| Compound | Symmetry | Case | Functional | Remark | Formation energy [eV] |
|---|---|---|---|---|---|
| ZnGa$_{3}$Al$_{12}$ | P4/mmm | neutral Al vacancy (site 2 of 5), 32-atom cell, μ$_{i}$ = μ$_{i}$(pure element) | LDA | doubtful: it includes the strain energy of another functional's geometry | 0.2 |